{"compound": "cadmoselite (CdSe)", "system": "Nb substituting for Cd (Nb_Cd), doped with 5.56% niobium", "method": "DSH", "remark": "doubtful", "calculated largest Eg near the Fermi energy [eV]": 0.967, "observed": "undoped CdSe (α, P63mc): band gap 1.74 eV (298 K)"}
{"compound": "Zn3Si3WO12", "space_group": "R3", "system": "Ga substituting for Zn (Ga_Zn), 1 in every 6 substituted", "method": "HSE06", "calculated largest Eg near the Fermi energy [eV]": 3.281, "calculated energy gap between occupied and unoccupied states [eV]": 1.563, "total spin magnetic moment of the cell [Bohr magnetons]": 1, "largest local magnetic moment (spin contribution) [Bohr magnetons]": 0.430}